{"formula": "SnSiGe2", "sg": "P-4m2", "case": "B substituting for Si (site 2 of 2), 1 in 6", "xc": "GAM", "calculated gap between filled and empty levels [eV]": 0.000}
{"formula": "Cd4Zn2Se5Te", "sg": "P3m1", "case": "Br incorporated on the Se sublattice (BrSe) (site 2 of 5), 1/15 substitution", "xc": "HSE06", "calculated gap between filled and empty levels [eV]": 0.000}
{"formula": "CuInSSe", "sg": "I2_12_12_1", "xc": "PBEsol", "calculated gap between filled and empty levels [eV]": 0.000}
{"formula": "Bi2Te2S", "sg": "P-1", "case": "neutral Te-on-Bi antisite defect (TeBi) (6-fold site), 30-atom host supercell", "xc": "HSE06", "calculated gap between filled and empty levels [eV]": 0.000}
{"formula": "TiPdSi", "sg": "Pnma", "case": "Zn incorporated on the Pd sublattice (ZnPd), 1/16 substitution", "xc": "HSE06", "calculated gap between filled and empty levels [eV]": 0.000}
{"formula": "K2BaThS4", "sg": "P2/m", "case": "Br incorporated on the S sublattice (BrS) (next to 2 Ba, 3 K and 1 Th), 1/16 substitution", "xc": "DD-r2SCANH", "calculated gap between filled and empty levels [eV]": 0.000}
{"formula": "MnGeCl4", "sg": "C2/m", "case": "neutral Cl-on-Ge antisite defect (ClGe), 36-atom host supercell", "xc": "r2SCAN+rVV10", "calculated gap between filled and empty levels [eV]": 0.000}
{"formula": "MgCr2Te4", "sg": "Fd-3m", "case": "neutral Cu interstitial (Cu_i), 28-atom host supercell", "xc": "HSE06", "calculated gap between filled and empty levels [eV]": 0.000, "net spin moment of the cell [μB]": 25, "largest spin moment on one atom [μB]": 3.478}
{"formula": "ordered Sn0.4375Ge0.4375Si0.125", "sg": "P3m1", "case": "neutral Ge vacancy defect (VGe) (site 7 of 7), 48-atom host supercell", "xc": "HSE12s", "calculated gap between filled and empty levels [eV]": 0.000}
{"formula": "plattnerite (plumbic oxide)", "case": "Nb incorporated on the Pb sublattice (NbPb), 1/8 substitution", "xc": "PBEsol", "calculated gap between filled and empty levels [eV]": 0.000}
{"formula": "LiSnAs", "sg": "R-3m", "case": "Ge substituting for As, 25% Ge", "xc": "N12", "calculated gap between filled and empty levels [eV]": 0.000}
{"formula": "Si2Te", "case": "Cl substituting for Te in a sheet, 1 in 8", "xc": "HSE06", "calculated gap between filled and empty levels [eV]": 0.000}
{"formula": "Ag3SbS2Se2", "sg": "C2", "xc": "HISS+SOC", "calculated gap between filled and empty levels [eV]": 1.244}
{"formula": "Cd2HgSeTe2", "sg": "C2", "case": "neutral Hg vacancy defect (VHg), 24-atom host supercell", "xc": "LDA", "calculated gap between filled and empty levels [eV]": 0.000, "calculated widest gap near the Fermi level [eV]": 0.232}
{"formula": "ordered InP0.75As0.125Sb0.125", "sg": "Pm", "case": "neutral In self-interstitial (In_i), 32-atom host supercell", "xc": "HSE06", "calculated gap between filled and empty levels [eV]": 0.000}
{"formula": "Ge2VF8", "sg": "C2/m", "xc": "DD-RSH-CAM", "calculated gap between filled and empty levels [eV]": 4.505, "largest spin moment on one atom [μB]": 0.872}
{"formula": "Sr3HfGe2O9", "sg": "P-3m1", "case": "P substituting for O (next to 1 Ge and 1 Hf), 1 in 27", "xc": "r2SCAN+D3(BJ)", "calculated gap between filled and empty levels [eV]": 1.038}
{"formula": "Al7PSb6", "sg": "I-4m2", "case": "neutral P-on-Al antisite (site 1 of 4), 28-atom cell", "xc": "optB88-vdW", "calculated gap between filled and empty levels [eV]": 0.000}
{"formula": "Ge3Sb2Se2Te4", "sg": "Cm", "case": "neutral Te vacancy defect (VTe) (site 2 of 4), 33-atom host supercell", "xc": "LDA", "calculated gap between filled and empty levels [eV]": 0.000}
{"formula": "Cd7Se2Te5", "sg": "R3m", "case": "neutral Cd vacancy defect (VCd) (site 2 of 7), 42-atom host supercell", "xc": "PBEsol", "calculated gap between filled and empty levels [eV]": 0.000}
{"formula": "Sn2GeSi9", "sg": "P1", "case": "In incorporated on the Sn sublattice (InSn) (next to 2 Ge and 2 Si), 1/4 substitution", "xc": "r²SCAN", "calculated gap between filled and empty levels [eV]": 0.000}
{"formula": "HfSe3", "sg": "P21/m", "case": "Co substituting for Se (site 1 of 3), 1 in 24", "xc": "r2SCAN+rVV10", "remark": "doubtful: the moment doesn't fit the electron count, so bands are partly filled on this k-mesh", "calculated gap between filled and empty levels [eV]": 0.000}
{"formula": "Pb3CdSeTe3", "sg": "Amm2", "case": "Ga incorporated on the Pb sublattice (GaPb) (next to 2 Se and 4 Te), 1/12 substitution", "xc": "PBEsol", "calculated gap between filled and empty levels [eV]": 0.000}
{"formula": "AgGaSeTe", "sg": "I2_12_12_1", "case": "Cu incorporated on the Ag sublattice (CuAg), doped with 12.5% copper", "xc": "PBEsol", "calculated gap between filled and empty levels [eV]": 0.195}
{"formula": "ordered In0.75Ga0.125Al0.125P", "sg": "R3m", "case": "neutral In vacancy defect (VIn) (site 5 of 6), 48-atom host supercell", "xc": "HSE06", "calculated gap between filled and empty levels [eV]": 0.000}
{"formula": "cubic rubidium hexafluorotitanate(IV)", "case": "S incorporated on the F sublattice (SF), 1/24 substitution", "xc": "HISS", "calculated gap between filled and empty levels [eV]": 3.171, "net spin moment of the cell [μB]": 1}
{"formula": "Ca2MnSbO6", "sg": "P2_1/m", "case": "Cd incorporated on the Mn sublattice (CdMn), 1/4 substitution", "xc": "PBEsol", "remark": "not the ground state", "calculated gap between filled and empty levels [eV]": 0.000}
{"formula": "In2GaAsSb2", "sg": "P-4m2", "case": "neutral In-on-As antisite, 24-atom cell", "xc": "PBEsol", "calculated gap between filled and empty levels [eV]": 0.000}
{"formula": "ordered Ge2Sb2S2.5Te2.5", "sg": "P1", "case": "Se incorporated on the S sublattice (SeS) (site 4 of 5), 1/10 substitution", "xc": "HSE06", "remark": "doubtful: the k-points may have missed a band edge, or a crossing of bands", "calculated gap between filled and empty levels [eV]": 0.073}
{"formula": "germanium(IV) selenide", "sg": "I-42d", "case": "W incorporated on the Ge sublattice (WGe), 1/10 substitution", "xc": "optB88-vdW", "calculated gap between filled and empty levels [eV]": 0.598}
{"formula": "bixbyite In2O3", "sg": "Ia-3", "case": "Au substituting for In (site 1 of 2), 1 in 16", "xc": "PBEsol0", "calculated gap between filled and empty levels [eV]": 2.192, "net spin moment of the cell [μB]": 2, "largest spin moment on one atom [μB]": 0.965}
{"formula": "ordered Cu2ZnSnTe0.5S2.5Se", "sg": "P1", "case": "middle impurity pair", "xc": "WC", "calculated gap between filled and empty levels [eV]": 0.086}